Simulation summary

Crystal  Symmetry  System  Method  Remark  Result
Al₂AsPSe₈  #5  -  SevenNet-0+D3(BJ) (machine-learned potential)  -  enthalpy of formation -0.34 eV atom⁻¹
rock salt TiN  -  -  DFT-LDA  without LO-TO splitting  highest Γ-point phonon frequency 554 cm^-1
NiZrF₆  #148  -  DFT-LDA  -  maximum site-projected spin moment 1.685 μB
RbSrAs  #129  -  DD-RSH-CAM  -  theoretical band gap Eg 1.73 eV
CaMgSe2  R-3m  -  r2SCAN meta-GGA  -  reciprocal of the direction-averaged inverse hole effective mass 0.437 m_e
Mg₃Ir₂Ag  #123  -  SevenNet-l3i5 (machine-learned potential)  -  C44 48.32 GPa; Voigt-Reuss-Hill Poisson ratio ν_VRH 0.369; longitudinal acoustic velocity (polycrystalline average) 3.722 km/s; polycrystalline transverse sound velocity 1.695 km/s; ΘD (elastic) 226.5 K
BaSrZr₂O₆  #44  constrained to the BaSrPb₂O₆ lattice  DFT-LDA  -  theoretical band gap Eg 3.33 eV
FePdCu₂  #99  -  DFT-LDA  -  magnetization M 0.74 μB/atom
Tl2CdF4  I4/mmm  on the lattice of Tl2ZnF4  r2SCAN meta-GGA  -  mean nearest-neighbor separation 2.262 angstrom; average distance from the Cd site to its 6 nearest neighbors 2.130 angstrom
KRbAl₂S₄  #6  -  SG4  -  enthalpy of formation -1.20 eV atom⁻¹
TiAl₃  #47  -  SG4  -  density of states within about 0.2 eV of the Fermi energy 0.543 states/eV per atom; Drude plasma energy ħω_p averaged over directions 4.029 eV; (ρλ)_avg over directions 14.80 10⁻¹⁶ Ω m²
NaSrIrH6  F-43m  -  SevenNet-l3i5 (machine-learned potential)  without LO-TO splitting  highest Γ-point phonon frequency 2234 cm^-1